Computed values

monoclinic Hf8VMo (P2/m, monoclinic) (1 + 1 superlattice) was studied in AM05, where its N(E) within ~0.4 eV of EF equals 1.123 states/eV per atom, its spin polarization near EF equals -9.32 % and its highest spin moment of any atom equals 1.406 μB. monoclinic LaBrClI (Pm, monoclinic) (3 + 3 superlattice) was studied in SCAN+rVV10 (remark: doubtful), where its conduction-band effective mass equals 3.59 m_e. A nanosheet of ZrSeHI (two layers, turned 180°, Se over I) was studied in HLE17 (remark: doubtful), where its ionization energy equals 4.46 eV. Rh2PtTi2Al2 (R3m) (1 + 1 superlattice) was studied in HSE06, where its theoretical energy gap equals 0.89 eV. La2AgAuO4 (P2) (2 + 2 superlattice) was studied in DD-RSH-CAM, where its theoretical energy gap equals 3.54 eV. monoclinic KGdSeS (P2/m, monoclinic) was studied in MACE-MPA-0 (machine-learned potential), where its average volume per atom equals 28.7 Å³ per atom. Within SOGGA, PtCo4 (I4/m) (remark: doubtful: it includes the strain energy of another functional's geometry) is found to have a ΔEf of -0.02 eV/atom. trigonal Nb4Co6SiGe (P-3m1, trigonal) (1 + 1 superlattice) was studied in MACE-MPA-0 (machine-learned potential), where its ΔEf equals -0.39 eV/atom. Within B3LYP, monoclinic HgZnS2 (Cm, monoclinic) is found to have a theoretical energy gap of 1.79 eV. Within LDA, In2BPBi2 (I-4m2) is found to have a N(E) within ~0.4 eV of EF of 0.252 states/eV per atom. orthorhombic Y4Ru2Zn2BC (Pmma, orthorhombic) (2 + 2 superlattice) was studied in r²SCAN, where its average volume per atom equals 19.5 Å³ per atom. Fe3C (P6322) was studied in r²SCAN, where its magnetization M equals 1.75 μB per atom. When Fe3C (cementite, Pnma) is measured, the saturation moment per atom is 1.2 μB (291 K, average per Fe atom at 18 C). Within HSE06, a nanosheet of CaTlSCl (two layers, turned 180°, Tl over S) is found to have a theoretical energy gap of 1.45 eV. Within PBEsol, orthorhombic Ti2TaNb (Pmm2, orthorhombic) (1 + 1 superlattice) is found to have an average volume per atom of 17.0 Å³ per atom. orthorhombic Sc3TiNiPt (Pmma, orthorhombic) (2 + 2 superlattice) was studied in HSE06, where its average volume per atom equals 18.0 Å³ per atom. Within r²SCAN, orthorhombic Ta2CoAgCu4 (Pmm2, orthorhombic) (1 + 1 superlattice) is found to have an avg. distance from Ag to its 12 NNs of 2.709 Å.